Relaxed structures from a DFT study of MoCl5 adsorbed on hydroxylated β-Ga2O3(010), with 5.8 terminal OH and 5.8 bridging OH per nm²

They can include metastable forms and reference structures, such as a clean host or a free molecule. Learned potentials proposed many of the starting structures, and made any amorphous part.

A slab (Cl5Ga48H32MoO88, net moment 1 μB), relaxed in r2SCAN+rVV10 with the first 64 atoms held:
174
Lattice="11.595 0 0 -2.9132 11.8541 0 0 0 33" pbc="T T F"
H 0.086 2.013 5
H 5.877 2.017 5.003
H 3.481 5.823 5.08
H 9.279 5.826 5.08
H 0.776 6.104 5.14
H 6.575 6.106 5.142
H 3.143 9.469 5.338
H 8.938 9.467 5.337
O 2.661 6.245 5.365
O 8.458 6.245 5.366
O -0.102 5.953 5.536
O 5.697 5.956 5.538
O 2.764 10.25 5.752
O 8.56 10.249 5.751
O -0.211 1.915 5.909
O 5.583 1.913 5.912
H -0.789 7.461 6.334
H 5.008 7.463 6.335
H 4.661 0.448 6.402
H 10.461 0.448 6.402
H -1.98 11.414 6.382
H 3.818 11.414 6.382
H 4.384 3.201 6.571
H 10.173 3.206 6.567
Ga 0.117 4.928 7.009
Ga 5.914 4.929 7.009
Ga 2.827 6.977 6.999
Ga 8.624 6.977 7
O 1.466 0.061 7.066
O 7.263 0.061 7.067
O -1.32 7.886 7.054
O 4.476 7.888 7.054
O 1.3 11.826 7.138
O 7.098 11.827 7.137
O 1.547 3.789 7.156
O 7.344 3.789 7.156
O 4.306 3.982 7.152
O 10.102 3.982 7.155
O 1.374 8.075 7.207
O 7.172 8.075 7.207
Ga 1.709 9.922 7.244
Ga 7.506 9.922 7.244
Ga 1.116 1.959 7.26
Ga 6.912 1.959 7.261
Ga 2.921 4.041 8.534
Ga 8.717 4.042 8.535
Ga 4.236 1.048 8.644
Ga 10.034 1.049 8.644
O 2.686 2.036 8.598
O 8.483 2.036 8.598
O 0.06 5.902 8.586
O 5.857 5.903 8.587
O 2.857 5.961 8.554
O 8.654 5.961 8.554
Ga -0.029 7.827 8.558
Ga 5.768 7.827 8.558
O 0.17 9.835 8.603
O 5.967 9.835 8.604
Ga -1.381 10.825 8.586
Ga 4.416 10.825 8.587
O 2.834 9.941 8.747
O 8.632 9.941 8.747
O 0.025 1.931 8.768
O 5.823 1.93 8.769
O 9.952 3.98 10.045
O -1.287 7.9 10.037
O 4.511 7.878 10.045
O 1.532 3.847 10.142
O 7.344 3.844 10.124
O 4.145 3.981 10.052
Ga -0.037 4.848 10.08
Ga 5.763 4.837 10.075
Ga 2.904 7.002 10.072
Ga 8.701 7.022 10.052
O 1.337 8.022 10.141
O 7.13 8.016 10.133
O 4.396 11.818 10.146
O 4.276 0.048 10.187
O 10.067 0.054 10.209
Ga 1.316 1.87 10.226
Ga 7.133 1.871 10.211
Ga 1.55 9.995 10.21
Ga 7.34 9.998 10.214
O -1.397 11.816 10.152
Ga 2.974 4.043 11.572
Ga 8.785 4.049 11.556
O 0.061 5.927 11.575
O 5.841 5.88 11.587
O 2.806 5.963 11.589
O 8.634 5.969 11.554
Ga -0.114 7.837 11.558
Ga 5.689 7.799 11.57
Ga 4.345 1.087 11.709
O 0.156 1.89 11.748
O 5.969 1.935 11.732
O 8.591 2.047 11.668
O 2.762 2.064 11.655
O 0.098 9.816 11.665
O 5.898 9.789 11.652
O 2.711 9.95 11.743
O 8.501 9.958 11.743
Ga -1.478 10.819 11.705
Ga 4.333 10.8 11.686
Ga 10.146 1.012 11.806
O 4.253 3.995 13.022
O 10.089 4.073 12.994
O 4.4 7.833 13.013
O -1.396 7.859 13.019
O 7.448 3.934 13.114
Ga 0.085 4.938 13.112
Ga 5.856 4.851 13.111
Ga 8.619 6.946 13.092
Ga 2.807 6.97 13.126
O 7.062 7.911 13.143
Ga 7.25 1.911 13.213
O 1.607 3.916 13.185
O 1.261 7.981 13.175
Ga 1.482 9.995 13.237
O 4.392 11.827 13.215
O 4.276 0.065 13.253
Ga 1.353 1.905 13.275
Ga 7.267 9.913 13.256
O -1.422 11.83 13.257
O 7.153 11.844 13.369
Ga 9.021 4.03 14.512
Ga -0.277 7.891 14.515
O -0.091 1.973 14.571
O 5.865 2.025 14.59
O 2.744 2.165 14.628
O 8.578 2.241 14.615
Ga 3.164 4.019 14.554
O 5.87 5.896 14.643
Ga 5.475 7.784 14.55
O 5.898 9.598 14.598
Ga 4.241 1.15 14.735
O 2.805 5.917 14.652
O 8.625 5.91 14.653
O 0.07 6.002 14.651
O 0.142 9.734 14.651
O 8.654 9.855 14.659
O 2.87 9.968 14.675
Ga -1.34 10.811 14.78
Ga 4.534 10.798 14.752
Ga 9.877 0.971 14.96
H -0.053 2.702 15.212
H 8.751 9.065 15.224
H 5.399 5.429 15.383
H -0.394 5.493 15.367
H 3.313 6.401 15.37
H 9.108 6.402 15.36
H 6.198 2.278 15.475
H 2.484 9.874 15.562
O 8.363 0.003 15.928
O 4.359 4.14 15.946
O 10.309 4.14 15.889
O -1.567 7.824 15.893
O 4.381 7.497 16.006
O 4.44 0.239 16.33
O -1.475 11.782 16.306
H 7.83 0.644 16.447
H 0.162 0.337 16.59
H 4.143 8.239 16.573
O 10.726 0.634 16.663
H 4.146 3.736 16.796
H 10.021 3.965 16.789
H -1.257 7.997 16.788
H -0.964 11.453 17.066
H 7.304 11.831 17.154
Cl 6.58 1.884 17.597
Cl 3.409 10.212 17.687
Mo 4.781 0.228 18.087
Cl 3.311 2.002 18.475
Cl 0.201 10.503 18.614
Cl 5.585 0.298 20.232

A slab (Cl5Ga48H32MoO88, net moment 1 μB), relaxed in r2SCAN+rVV10 with the first 64 atoms held:
174
Lattice="11.595 0 0 -2.9132 11.8541 0 0 0 33" pbc="T T F"
H 0.086 2.013 5
H 5.877 2.017 5.003
H 3.481 5.823 5.08
H 9.279 5.826 5.08
H 0.776 6.104 5.14
H 6.575 6.106 5.142
H 3.143 9.469 5.338
H 8.938 9.467 5.337
O 2.661 6.245 5.365
O 8.458 6.245 5.366
O -0.102 5.953 5.536
O 5.697 5.956 5.538
O 2.764 10.25 5.752
O 8.56 10.249 5.751
O -0.211 1.915 5.909
O 5.583 1.913 5.912
H -0.789 7.461 6.334
H 5.008 7.463 6.335
H 4.661 0.448 6.402
H 10.461 0.448 6.402
H -1.98 11.414 6.382
H 3.818 11.414 6.382
H 4.384 3.201 6.571
H 10.173 3.206 6.567
Ga 0.117 4.928 7.009
Ga 5.914 4.929 7.009
Ga 2.827 6.977 6.999
Ga 8.624 6.977 7
O 1.466 0.061 7.066
O 7.263 0.061 7.067
O -1.32 7.886 7.054
O 4.476 7.888 7.054
O 1.3 11.826 7.138
O 7.098 11.827 7.137
O 1.547 3.789 7.156
O 7.344 3.789 7.156
O 4.306 3.982 7.152
O 10.102 3.982 7.155
O 1.374 8.075 7.207
O 7.172 8.075 7.207
Ga 1.709 9.922 7.244
Ga 7.506 9.922 7.244
Ga 1.116 1.959 7.26
Ga 6.912 1.959 7.261
Ga 2.921 4.041 8.534
Ga 8.717 4.042 8.535
Ga 4.236 1.048 8.644
Ga 10.034 1.049 8.644
O 2.686 2.036 8.598
O 8.483 2.036 8.598
O 0.06 5.902 8.586
O 5.857 5.903 8.587
O 2.857 5.961 8.554
O 8.654 5.961 8.554
Ga -0.029 7.827 8.558
Ga 5.768 7.827 8.558
O 0.17 9.835 8.603
O 5.967 9.835 8.604
Ga -1.381 10.825 8.586
Ga 4.416 10.825 8.587
O 2.834 9.941 8.747
O 8.632 9.941 8.747
O 0.025 1.931 8.768
O 5.823 1.93 8.769
O -1.284 7.873 10.049
O 1.533 3.855 10.121
O 7.342 3.852 10.132
O 4.14 3.976 10.053
O 9.948 3.985 10.067
Ga 5.756 4.827 10.06
Ga -0.038 4.854 10.088
Ga 2.909 7.005 10.074
Ga 8.696 7.005 10.067
O 4.512 7.888 10.057
O 1.335 8.009 10.132
O 7.128 8.009 10.137
O 10.072 0.04 10.187
O 4.271 0.051 10.186
Ga 1.316 1.876 10.219
Ga 7.131 1.874 10.214
Ga 1.55 9.996 10.21
Ga 7.351 9.981 10.208
O -1.408 11.82 10.153
O 4.404 11.817 10.153
O 2.755 2.068 11.648
O 8.575 2.067 11.648
Ga 8.784 4.046 11.581
Ga 2.941 4.06 11.56
O 0.032 5.888 11.611
O 5.846 5.894 11.556
O 2.823 5.975 11.591
O 8.625 5.966 11.589
Ga -0.083 7.81 11.552
Ga 5.67 7.805 11.595
O 0.104 9.799 11.638
Ga 4.339 1.084 11.719
Ga 10.137 1.051 11.734
O 0.138 1.947 11.741
O 5.967 1.918 11.731
O 5.897 9.786 11.65
O 2.723 9.941 11.731
O 8.52 9.921 11.731
Ga -1.468 10.807 11.698
Ga 4.334 10.806 11.7
O 4.231 4.016 13.004
O -1.336 7.824 13.049
O 1.574 3.913 13.134
O 7.359 3.89 13.144
O 9.986 4.09 13.146
Ga 5.813 4.891 13.07
Ga 8.649 6.995 13.105
O 4.453 7.772 13.121
O 7.073 7.924 13.147
O 1.327 7.973 13.146
O 4.263 0.067 13.244
Ga 7.203 1.842 13.239
Ga 1.396 1.926 13.229
Ga 0.014 4.897 13.17
Ga 2.853 6.903 13.186
Ga 1.492 10.001 13.224
Ga 7.237 9.959 13.212
O -1.434 11.846 13.236
O 10.094 0.024 13.259
O 4.38 11.796 13.252
O 8.644 2.136 14.524
Ga 3.164 4.046 14.544
Ga 8.694 4.018 14.539
Ga -0.142 7.864 14.467
O 0.068 9.72 14.539
O 5.843 1.944 14.642
O 2.744 2.191 14.638
O 5.932 5.888 14.629
Ga 5.654 7.811 14.617
O 5.853 9.677 14.569
O 8.621 9.789 14.604
O 0.044 2.051 14.688
O 2.719 5.881 14.732
O 0.184 5.983 14.703
O 8.808 5.954 14.653
O 2.746 9.942 14.745
Ga 10.047 1.02 14.833
Ga 4.198 1.07 14.814
Ga -1.398 10.802 14.756
Ga 4.417 10.784 14.828
H 1.185 5.918 14.904
H 5.819 2.72 15.236
H 5.471 5.327 15.319
H 8.255 6.33 15.366
H 8.126 9.876 15.437
H 0.571 1.946 15.494
H 2.213 10.351 15.47
H 3.605 6.858 15.679
O 4.561 4.005 15.804
O 4.245 7.568 16.019
O 4.369 0.002 16.254
O 10.378 0.077 16.325
O -0.683 7.927 16.359
O -1.347 11.44 16.436
O 4.707 11.638 16.374
Cl 7.284 7.852 16.581
H 6.87 0.311 16.67
Cl 7.89 3.97 16.697
H 4.413 4.172 16.742
H -0.859 8.795 16.748
H -2.25 11.639 16.742
H 0.597 11.731 16.689
H -1.213 7.23 16.841
H 4.638 7.222 16.847
H 6.612 11.739 16.752
O 9.46 6.286 17.754
Cl 5.5 5.729 18.312
Mo 7.911 6.06 18.406
Cl 7.791 7.748 19.916
Cl 8.208 4.467 19.991

A slab (Ga48H32O88), relaxed in r2SCAN+rVV10 with the first 64 atoms held:
168
Lattice="11.595 0 0 -2.9132 11.8541 0 0 0 29" pbc="T T F"
H 0.086 2.013 5
H 5.877 2.017 5.003
H 3.481 5.823 5.08
H 9.279 5.826 5.08
H 0.776 6.104 5.14
H 6.575 6.106 5.142
H 3.143 9.469 5.338
H 8.938 9.467 5.337
O 2.661 6.245 5.365
O 8.458 6.245 5.366
O -0.102 5.953 5.536
O 5.697 5.956 5.538
O 2.764 10.25 5.752
O 8.56 10.249 5.751
O -0.211 1.915 5.909
O 5.583 1.913 5.912
H -0.789 7.461 6.334
H 5.008 7.463 6.335
H 4.661 0.448 6.402
H 10.461 0.448 6.402
H -1.98 11.414 6.382
H 3.818 11.414 6.382
H 4.384 3.201 6.571
H 10.173 3.206 6.567
Ga 0.117 4.928 7.009
Ga 5.914 4.929 7.009
Ga 2.827 6.977 6.999
Ga 8.624 6.977 7
O 1.466 0.061 7.066
O 7.263 0.061 7.067
O -1.32 7.886 7.054
O 4.476 7.888 7.054
O 1.3 11.826 7.138
O 7.098 11.827 7.137
O 1.547 3.789 7.156
O 7.344 3.789 7.156
O 4.306 3.982 7.152
O 10.102 3.982 7.155
O 1.374 8.075 7.207
O 7.172 8.075 7.207
Ga 1.709 9.922 7.244
Ga 7.506 9.922 7.244
Ga 1.116 1.959 7.26
Ga 6.912 1.959 7.261
Ga 2.921 4.041 8.534
Ga 8.717 4.042 8.535
Ga 4.236 1.048 8.644
Ga 10.034 1.049 8.644
O 2.686 2.036 8.598
O 8.483 2.036 8.598
O 0.06 5.902 8.586
O 5.857 5.903 8.587
O 2.857 5.961 8.554
O 8.654 5.961 8.554
Ga -0.029 7.827 8.558
Ga 5.768 7.827 8.558
O 0.17 9.835 8.603
O 5.967 9.835 8.604
Ga -1.381 10.825 8.586
Ga 4.416 10.825 8.587
O 2.834 9.941 8.747
O 8.632 9.941 8.747
O 0.025 1.931 8.768
O 5.823 1.93 8.769
O 4.152 3.972 10.045
O 9.957 3.982 10.045
O -1.289 7.882 10.033
O 4.509 7.881 10.035
O 1.534 3.841 10.142
O 7.344 3.843 10.132
Ga 5.764 4.831 10.066
Ga -0.031 4.852 10.078
Ga 2.904 7.003 10.07
Ga 8.699 7.014 10.056
O 1.342 8.015 10.139
O 7.133 8.02 10.134
O 4.4 11.826 10.143
O 4.281 0.052 10.192
O 10.064 0.059 10.21
Ga 1.315 1.865 10.228
Ga 7.123 1.872 10.218
Ga 1.543 9.997 10.242
Ga 7.349 10.004 10.213
O -1.401 11.818 10.155
Ga 2.984 4.026 11.557
Ga 8.791 4.042 11.55
O 0.066 5.931 11.574
O 2.815 5.942 11.578
O 5.847 5.898 11.563
O 8.618 5.956 11.562
Ga 5.686 7.817 11.551
Ga -0.108 7.856 11.553
O 0.089 9.795 11.631
Ga 4.346 1.059 11.737
O 5.956 1.943 11.739
O 2.767 2.059 11.671
O 8.583 2.066 11.683
O 5.894 9.799 11.651
O 8.503 9.965 11.743
Ga -1.458 10.806 11.706
Ga 4.328 10.816 11.685
Ga 10.14 1.028 11.796
O 0.155 1.898 11.753
O 2.72 9.948 11.763
O 4.29 4.004 13.012
O 10.089 4.067 12.998
O -1.397 7.839 13.012
O 4.386 7.82 12.98
Ga 0.088 4.936 13.1
Ga 5.866 4.918 13.097
Ga 2.802 6.936 13.119
Ga 8.609 6.954 13.089
O 7.051 7.918 13.136
O 7.312 0.009 13.201
Ga 7.2 1.923 13.239
O 1.612 3.911 13.178
O 7.419 3.933 13.164
O 1.28 7.966 13.189
Ga 7.258 9.919 13.243
O 4.281 0.033 13.265
Ga 1.354 1.898 13.279
O -1.426 11.829 13.266
Ga 1.647 9.969 13.404
O 7.153 11.848 13.351
Ga 3.182 3.992 14.507
Ga 9.013 4.03 14.502
Ga 5.434 7.839 14.524
Ga -0.268 7.881 14.495
O -0.093 1.96 14.595
O 2.748 2.167 14.648
O 8.569 2.239 14.645
O 0.084 5.989 14.649
O 5.896 9.638 14.605
O 0.121 9.704 14.637
O 8.641 9.837 14.643
O 5.846 1.933 14.704
O 2.833 5.869 14.66
O 8.621 5.908 14.652
O 5.875 5.964 14.65
Ga 4.443 10.776 14.719
Ga 4.198 1.031 14.809
O 2.858 9.962 14.843
Ga -1.347 10.778 14.769
Ga 9.866 0.949 14.93
H -0.104 2.728 15.19
H 5.721 2.761 15.212
H 8.741 9.033 15.185
H 5.392 5.459 15.349
H 3.35 6.434 15.334
H -0.395 5.493 15.36
H 9.113 6.403 15.353
O 8.192 0.045 15.949
O 4.527 4.033 15.857
O 10.302 4.133 15.893
O 4.206 7.63 15.914
O -1.573 7.778 15.877
H 3.61 8.4 15.872
H 7.656 0.842 16.07
H 1.549 11.128 16.249
O 4.034 0.137 16.368
O -1.553 11.509 16.43
H 0.138 0.175 16.587
O 10.678 0.475 16.604
H 2.224 0.025 16.707
H -1.3 8.076 16.749
H 4.234 3.934 16.766
H 10.002 3.958 16.787
H 7.219 11.662 17.035
